DFT results

LiInOTe [Pmm2] (+0.8% biaxial strain in the (001) plane) was studied in r²SCAN, where its near-Fermi-level density of states (DOS, window half-width ≈ 0.2 eV) equals 0.192 states/eV per atom and its ⟨vF⟩ equals 4.347 10⁵ m/s.
Within DFT-LDA, orthorhombic TaWRu2 [Pmmm, no. 47] (P = 20 GPa) is found to have a near-Fermi-level density of states (DOS, window half-width ≈ 0.2 eV) of 0.931 states/eV per atom and a ⟨vF⟩ of 4.769 10⁵ m/s.
Within GGA-PBEsol, tetragonal Li2InSb [P4/mmm, no. 123] ((001) biaxial strain, ε = +0.8%) is found to have a near-Fermi-level density of states (DOS, window half-width ≈ 0.2 eV) of 0.291 states/eV per atom and a ⟨vF⟩ of 9.958 10⁵ m/s.
Within GGA-PBE, trigonal NbCrCN [P3m1, no. 156] is found to have a near-Fermi-level density of states (DOS, window half-width ≈ 0.2 eV) of 0.232 states/eV per atom and a ⟨vF⟩ of 2.580 10⁵ m/s.
hexagonal La2Ni2I [P-6m2, no. 187] was studied in GGA-PBEsol, where its near-Fermi-level density of states (DOS, window half-width ≈ 0.2 eV) equals 0.920 states/eV per atom.
Within GGA-PBE, B2 NiGa [Pm-3m, no. 221] is found to have a near-Fermi-level density of states (DOS, window half-width ≈ 0.2 eV) of 0.445 states/eV per atom, a ⟨vF⟩ of 6.855 10⁵ m/s, a modulus of rigidity (Hill average) of 42.26 GPa, a Young's modulus (Voigt–Reuss–Hill average) of 116.0 GPa, a second-order elastic constant C11 of 172.9 GPa and a second-order elastic constant C12 of 142.1 GPa.
Within DFT-LDA, rhombohedral IrNi3 [R-3m, no. 166] is found to have a near-Fermi-level density of states (DOS, window half-width ≈ 0.2 eV) of 1.915 states/eV per atom, a ⟨vF⟩ of 2.216 10⁵ m/s, a spin polarization ratio near the Fermi energy of -38.31 % and a maximum local spin moment of 0.610 Bohr magnetons.
rhombohedral NbCrCSi [R3m, no. 160] (P = 6 GPa) was studied in GGA-PBE, where its near-Fermi-level density of states (DOS, window half-width ≈ 0.2 eV) equals 0.871 states/eV per atom, its ⟨vF⟩ equals 2.672 10⁵ m/s, its spin polarization ratio near the Fermi energy equals -15.63 % and its maximum local spin moment equals 0.542 Bohr magnetons.